Crystal  Symmetry  Case  Theory  Remark  Result
Cd$_{3}$SbClI$_{2}$  Pm  -  DFT-HSE06  -  formation energy per atom -0.66 eV atom⁻¹
PdSe2Br2Cl4  P-1  at 2 GPa  r²SCAN+D3(BJ)  -  lattice constant a 4.992 angstrom; cell length b 5.895 angstrom; lattice parameter c 8.050 angstrom; density 4.184 g/cm3; mean nearest-neighbour distance 2.247 angstrom; distance from chlorine to the closest atom in its first coordination shell 2.156 angstrom
ScIn2N3  Imm2  -  TASK  -  m$_{e}$* 0.30 m0
MgSc2GeO6  R3  -  MGGAC  -  m$_{e}$* 0.93 m0
ScGaAl$_{2}$N$_{4}$  Pm  P = 8 GPa  DFT-r2SCAN  -  maximum distance from Ga to its first-shell neighbors 1.969 angstrom; (V − V$_{0}$)/V$_{0}$ -3.954 %
CdZnSi$_{2}$SbP$_{3}$  P1  -  DFT-HSE06  -  lattice constant a 5.669 angstrom; cell length b 5.753 angstrom; lattice parameter c 6.685 angstrom; density 4.217 g/cm3; mean nearest-neighbour distance 2.348 angstrom; distance from silicon to the closest atom in its first coordination shell 2.263 angstrom
Cs$_{3}$RbPd$_{2}$Te$_{4}$  C2  P = 1 GPa  DFT-PBEsol  -  lowest q = 0 optical phonon frequency ν$_{opt}$ (minus sign if imaginary) 36.40 cm⁻¹
Li$_{3}$MoO$_{3}$F$_{3}$  R3  -  DFT-HSE06  -  lattice constant a 5.061 angstrom; lattice parameter c 13.94 angstrom; density 3.572 g/cm3; mean nearest-neighbour distance 1.882 angstrom
ZnSc$_{4}$P$_{4}$S  R3m  -  DFT-r2SCAN  -  volume 24.8 Å3/atom
Pb$_{3}$Zn$_{2}$Te$_{5}$  I$\bar{4}$m2  at the lattice parameters of Hg$_{3}$Zn$_{2}$Te$_{5}$  PBE0  doubtful  calculated bandgap 1.02 eV
SrCaIr$_{2}$Fe$_{2}$Si$_{4}$  C222  -  DFT-PBEsol  -  formation energy per atom -0.70 eV atom⁻¹
CaIn$_{2}$Se$_{4}$  Fd$\bar{3}$m  -  DFT-r2SCAN  -  m$_{e}$* 0.17 m0